Simulation summary

AM05 predicts that Co6ZnGaPb4 [P6/mmm] has a density of electronic states g(E) within roughly 0.4 eV on either side of the Fermi level of 1.200 states/eV per atom, a near-E$_F$ spin polarization of -50.09 % and a max. atomic spin moment m$_s$ of 0.890 μ_B.

r2SCAN meta-GGA predicts that trigonal MgZn$_2$S$_3$ [P3m1] (at 1 GPa) has a unit-cell parameter a of 3.850 angstrom, a c of 9.462 angstrom, a crystal density of 3.434 g/cc, a mean distance to the closest neighbouring atom of 2.339 angstrom, a min. Mg–1NN distance of 2.389 angstrom and a longest Mg bond length in the first coordination shell of 2.436 angstrom.

MACE-MPA-0 (machine-learned potential) predicts that orthorhombic Pt$_5$Pd [Cmmm] has a V/N of 16 Å³ per atom.

r2SCAN meta-GGA gives monoclinic Mg$_4$CdZnSe$_6$ [P2/m] an E$_{form}$ of -1.2 eV/atom.

HSE06 hybrid DFT gives LiNO2 [Imm2] a V/N of 10 Å³ per atom.

DFT (PBEsol) predicts that MgZnSe2 [R3m] has an E$_{form}$ of -0.9 eV/atom.

SCAN gives TiIrRhIn [I-4m2] (-0.5% biaxial strain in the (001) plane) a density of electronic states g(E) within roughly 0.2 eV on either side of the Fermi level of 0.278 states/eV per atom and an average Fermi velocity of 6.808 10⁵ m/s.

DFT (PBEsol) predicts that tetragonal InScTi$_2$Ag$_2$ [I4mm] has a V/N of 18 Å³ per atom.

mBEEF predicts that rhombohedral Li$_2$YO$_6$I [R-3] (at 16 GPa) has a V/N of 10 Å³ per atom.

OFR2 gives tetragonal NbRh$_2$Al [P4/mmm] a density of electronic states g(E) within roughly 0.2 eV on either side of the Fermi level of 0.528 states/eV per atom and an average Fermi velocity of 5.799 10⁵ m/s.

evGW0@r2SCAN predicts that monoclinic HfZrPtSe$_6$ [Cm] has a calculated E$_g$^dir of 1.413 eV.

vdW-DF3-opt1 predicts that trigonal ordered Mg$_{0.75}$Zn$_{0.25}$O [P3m1] has a V/N of 12 Å³ per atom.

PET-OMat-S (machine-learned potential) predicts that RuPtNiSi3 [R3m] (remark: without LO-TO splitting) has a highest phonon wavenumber at q = 0 (without LO–TO splitting) of 390 cm-1.

DFT (PBEsol) predicts that orthorhombic scandium(III) telluride (Sc$_2$Te$_3$) [Immm] (remark: doubtful: the k-points may have missed a band edge, or a crossing of bands) has a directionally averaged linear coefficient of thermal expansion (CTE) at room temperature of 14.90 10⁻⁶/K and an average Grüneisen parameter at room temperature of 1.133.

HISS predicts that tetragonal NaAgAl$_2$S$_4$ [I-4] (-2% biaxial strain in the (001) plane) has a calculated band gap E$_g$ of 4.3 eV.

DFT (PBEsol) predicts that cubic Ba$_2$SbAsO$_6$ [Fm-3m] has a mean clamped-ion dielectric constant of 7.709, an isotropically averaged refractive index n(λ → ∞) of 2.776 and a n$_e$ − n$_o$ of 0.000.

HSE06 hybrid DFT gives cubic CsKHgTe [F-43m] an E$_{form}$ of -0.8 eV/atom.

r2SCAN meta-GGA gives W5RuN6 [P-6m2] a V/N of 10 Å³ per atom.

vdW-DF3-opt1 predicts that tetragonal CaCdSi [P4/nmm] (on the lattice of CaMgSi) has a calculated band gap E$_g$ of 0.0 eV.

DFT (PBEsol) predicts that monoclinic HfTi$_2$O$_6$ [Cm] has a lowest zone-center optical phonon frequency (negative if imaginary) of -107.1 cm-1, a mean clamped-ion dielectric constant of 6.076 and an isotropically averaged refractive index n(λ → ∞) of 2.465.

DFT-LDA predicts that monoclinic Ag$_5$Sn [C2] (-1% biaxial strain in the (100) plane) has a V/N of 17 Å³ per atom.

TASK predicts that monoclinic Al$_4$NPBi$_2$ [Pm] has a density of electronic states g(E) within roughly 0.2 eV on either side of the Fermi level of 0.148 states/eV per atom.

r2SCAN+rVV10 predicts that monoclinic TiSn$_2$Se$_6$ [C2/m] has a V/N of 25 Å³ per atom.

r2SCAN meta-GGA gives tetragonal TaAuAl [P4/nmm] a V/N of 17 Å³ per atom.